Ga<sub>2</sub>Zn<sub>4</sub>Eu<sub>5</sub>Ca (#139); PBEsol; net magnetization: 2.92 μB/atom
BaMnWO6 (P312), +1% uniaxial strain along [11-20]; r2SCAN; net magnetization: 0.33 μB/atom
Ga<sub>2</sub>Fe<sub>2</sub>S<sub>5</sub> (#164); rMS-RPBEl (remark: not the ground state); net magnetization: 0.89 μB/atom
MoNa<sub>2</sub>OBr<sub>5</sub> (#107); r2SCAN (remark: not the ground state; doubtful: it relaxed to a cell whose proportions differ from the given one's by over 8%); net magnetization: 0.11 μB/atom
CrPt4Pd (Pmmm); PBEsol; net magnetization: 0.20 μB/atom
IrMnMoSi (#44); vdW-DF-C09; net magnetization: 0.55 μB/atom
vanadium ditelluride (VTe<sub>2</sub>) (#187); LDA (VWN); net magnetization: 0.29 μB/atom
RuNO<sub>2</sub>F<sub>6</sub> (#65), 3 GPa; r²SCANh; net magnetization: 0.30 μB/atom